First-principles data

With HSE06, we obtain for the point defect S(Se) in MgIn2Se4 (space group No. 121) (5% S-doped) a calculated largest energy gap near the Fermi level of 2.009 eV and a calculated energy of the lowest unoccupied state relative to the highest occupied state of 2.009 eV.

With HSE06, we obtain for the point defect Bi(Ga) in 2H-GaAs (1 out of 18) a calculated largest energy gap near the Fermi level of 0.375 eV and a calculated energy of the lowest unoccupied state relative to the highest occupied state of 0.375 eV. When undoped GaAs (zincblende, F-43m) is measured, the band gap is 1.4 eV.